DFT results

Within r²SCAN, Ta9WGa6C2 [P312] is found to have a formation energy per atom of -0.44 eV per atom.